First-principles data

At the r²SCAN+rVV10 level, Cl5 F1 Sn1 Tl2 (I4mm, no. 107) shows a formation energy from the elements of -1.5 eV per atom.